Computed values

Y2Mn2C3 (#12) by DFT-r2SCAN → states at the Fermi level 0.33 per eV per atom
CaAg4Al6 (#187) by DFT-r2SCAN → elastic constant (C11) 105 GPa, elastic constant (C12) 90.5 GPa, elastic constant (C13) 60.8 GPa, elastic constant (C33) 131 GPa, elastic constant (C44) 34.8 GPa
Ca2As (#225) by r2SCAN+rVV10 → energy of formation -1.10 eV/atom
InGa2N3 (Cc) by DFT-r2SCAN → bulk modulus 174 GPa
filled beta-manganese Mo3Co2N by DFT-r2SCAN → colour CIELAB (L*) 83, colour CIELAB (a*) 0.00, colour CIELAB (b*) 2, colour CIELAB (C*) 2
PtZr6Cl15 (#229) by r2SCAN+rVV10 → states at Fermi level with spin-orbit coupling 0.46 per eV per atom, cohesive energy with spin-orbit coupling 4.76 eV/atom
Sc2IrSi (Amm2) by DFT-r2SCAN → absorption of a small sphere in water (400 to 700 nm) 18 μm²/μm³, absorption of a small sphere in water (700 to 1350 nm) 4.1 μm²/μm³
KNaSrCl4 (Imma) by r2SCAN+rVV10 → volume 29.3 Å³/atom
LaMgCuAu (#216) by DFT-r2SCAN → mean Bader charge (La) 1.42 e, mean Bader charge (Mg) 1.43 e, mean Bader charge (Cu) -1.05 e, mean Bader charge (Au) -1.80 e
CrPSe4 (#2) by r2SCAN+rVV10 shifted to the HSE06 gap → refractive index at 589 nm (at 41° from b) 2.73, refractive index at 589 nm (at 46° from c) 3.31, refractive index at 589 nm (along a) 3.88
TiPd7Cu4 (#164) by DFT-r2SCAN → reflectance (450 nm) 60 %, reflectance (550 nm) 64 %, reflectance (633 nm) 67 %, reflectance (650 nm) 66 %
ScTaRh2Sb2 (#31) by DFT-r2SCAN → quadrupole coupling size (Ta) 229 MHz, highest NQR line (Ta) 45.5 MHz
SrSb2F12 (#2) by r2SCAN+rVV10 → mean electron mass 0.77 m_e
Cu2Ru3O8 (#12) by r2SCAN+U → mean Bader basin volume (Cu) 10.1 Å³, mean Bader basin volume (Ru) 10.5 Å³, mean Bader basin volume (O) 11.3 Å³
Ca5Pd6Si6 (#229) by DFT-r2SCAN → electrons per atom (filled shells, Pd 4d) 9.4, band centre from the Fermi level (filled shells, Pd 4d) -3.76 eV, electrons per atom (filled shells, Si 3p) 3.3, band centre from the Fermi level (filled shells, Si 3p) -3.02 eV
CeIrGeH (#187) by DFT-r2SCAN → states at the Fermi level 0.72 per eV per atom
SrCu5P2 (#71) by DFT-r2SCAN → elastic constant (C44) 22.7 GPa, elastic constant (C55) 56.7 GPa, elastic constant (C66) 56.1 GPa
ordered TlBa0.5Ca0.5Cl3 (#14) by r2SCAN+rVV10 → electrons per atom (filled shells, Tl 6s) 2.0, band centre from the valence band top (filled shells, Tl 6s) -2.85 eV, electrons per atom (filled shells, Tl 6p) 0.8, electrons per atom (filled shells, Ba 5p) 6.0, band centre from the valence band top (filled shells, Ba 5p) -10.99 eV, electrons per atom (filled shells, Cl 3p) 5.7
LaRuZn2 (#15) by DFT-r2SCAN → reflectance (450 nm) 53 %, reflectance (550 nm) 57 %, reflectance (633 nm) 58 %, reflectance (650 nm) 58 %
ScHf2Zr3N6 (#12) by DFT-r2SCAN → energy of formation -1.99 eV/atom
ScCo2CP (#63) by DFT-r2SCAN → colour CIELAB (L*) 77, colour CIELAB (a*) 0.00, colour CIELAB (b*) 5, colour CIELAB (C*) 5
Cs4Np3Si4O17 (C2/m) by r2SCAN+U → net spin moment (with spin-orbit coupling) 2.80 μB per formula unit
Na2In2SnSe6 (#12) by DFT-HSE06 → computed least direct gap 1.70 eV, computed band gap with spin-orbit coupling 1.53 eV, computed least direct gap with spin-orbit coupling 1.69 eV
Sr2AuSn (#123) by DFT-r2SCAN → field gradient Vzz (Sr) -2.10 ×10²¹ V/m², field gradient's asymmetry (Sr) 0.00, quadrupole coupling size (Sr) 15.5 MHz, highest NQR line (Sr) 2.58 MHz, field gradient Vzz (Sn) -24.5 ×10²¹ V/m², field gradient's asymmetry (Sn) 0.00